{"compound": "Ir(111), with a quarter layer of O in fcc hollows (2×2), after adsorbing 3.9 F per nm²", "system": "removal of one surface atom as IrF(g), 1.02 nm² cell", "method": "rev-vdW-DF2//r²SCAN+rVV10", "remark": "not checked against measurements; an upper bound", "removal energy of the most easily removed site found, with surface species providing any ligands [eV]": 7.80}
{"compound": "hydroxylated α-cristobalite SiO₂(101) (single silanols, 4.9 OH/nm²)", "system": "surface O atom (bonded to Si, and to V of the adsorbate; 0.3 Å below the adsorbate-free surface's top heavy atom) beside the adsorbed product of the step O-VO(OiPr)2* → O-VHO(OiPr)* + Me2C=O (earlier: VO(OiPr)3 binds at O-H and loses OiPr as iPrOH), coverage 0.61 per nm²", "method": "r²SCAN ΔSCF on r²SCAN+rVV10 geometries", "remark": "its lab check passed, but had no case like this; the product may have lower forms", "BE(O 1s) relative to E_vac of the surface prior to adsorption (single-line experimental calibration) [eV]": 537.30, "O 1s chemical shift referenced to the substrate's own O 1s line [eV]": -0.67, "initial-state term of ΔEB(O 1s) relative to the substrate line [eV]": 0.14, "final-state relaxation term in BE(O 1s) − BE(substrate O 1s) [eV]": -0.81}
{"compound": "ZrSSe (Se-Zr-S from the bottom) on SnSe₂ bilayer in AbC AbC stacking", "system": "sites lettered from the bottom, anions in capitals, strained to a common lattice", "method": "r²SCAN+rVV10", "remark": "not checked against measurements", "VBM vs. upper vacuum level (at 0.24 of Γ→M) [eV]": -6.160, "VBM weight on layer 1 from the bottom [%]": 99, "VBM weight on layer 2 from the bottom [%]": 1, "CBM energy at the M point referenced to the top-surface vacuum level [eV]": -5.190, "contribution of layer 1 from the bottom to the conduction band minimum [%]": 43, "contribution of layer 2 from the bottom to the conduction band minimum [%]": 57}
{"compound": "bilayer of α-In2Se3-type Al2Te3 (fourfold side down) on α-In2Se3-type Al2Te3 (fourfold side up) in AcBbA CbBaC stacking", "system": "sites lettered from the bottom, anions in capitals", "method": "rev-vdW-DF2 with spin-orbit coupling", "remark": "not checked against measurements", "valence band edge Ev at the zone centre relative to the vacuum above the top surface [eV]": -5.639, "VBM weight on layer 1 from the bottom [%]": 50, "VBM weight on layer 2 from the bottom [%]": 50, "conduction band minimum (CBM) relative to the top-side vacuum level, at 0.96 of the way from Γ to M [eV]": -4.926, "contribution of layer 1 from the bottom to the conduction band minimum [%]": 50, "contribution of layer 2 from the bottom to the conduction band minimum [%]": 50}
{"compound": "hexagonal lanthanum(III) oxide", "space_group": "P3̄m1, trigonal", "system": "Cr_La, charge +1, spin 1, about C3v symmetry, nucleus: Cr with 4 O at 1.77 to 1.82 Å, part of the defect and with the most spin", "method": "DD-PBE0 on HSE06 geometries", "remark": "transition-metal guests' couplings missed their lab check; the orbital term is left out, and may be large", "Fermi contact hyperfine coupling of ⁵³Cr [MHz]": 24.8, "chromium-53 anisotropic hyperfine coupling T (A∥ = a_iso + 2T) [MHz]": -11.5}
{"compound": "elementary step CH₃OH* → CH₃* + OH* over Ru(101̄5) at an (EtCp) precoverage of 1.8 per nm²", "system": "1.69 nm² cell", "method": "rev-vdW-DF2", "remark": "not checked against measurements", "reaction energy for separately adsorbed reactants and products [eV]": -1.34}
{"compound": "surface step Zr(C₂H₅)I₃* + H* → ZrI₃* + C₂H₆* on the Al-terminated (110) surface of D0_23 ZrAl₃", "method": "optB88-vdW//rev-vdW-DF2", "remark": "this method puts whole depositions too far uphill", "reaction energy for separately adsorbed reactants and products [eV]": 0.06}
{"compound": "bare θ-TaN(0001), ending in Ta", "system": "surface Ta atom (bonded to 3 N, and to O and Mo of the adsorbate; level with the adsorbate-free surface's top heavy atom; one of 2 alike) beside reacted MoO2Cl2 (split into ClMo (on Ta), 2 × O (on Ta) and Cl (on Ta)), coverage 1.12 per nm²", "method": "RPBE ΔSCF on r²SCAN+rVV10 geometries", "remark": "its lab check passed, but had no case like this; the surface is metastable, as it has a lower form; other products may be lower", "Ta 4f7/2 chemical shift referenced to the substrate's own Ta 4f7/2 line [eV]": -0.71}